First-principles data

r²SCAN+D4 predicts that Li4BiS2Br3 [P3m1] has a formation energy per atom of -1.38 eV per atom.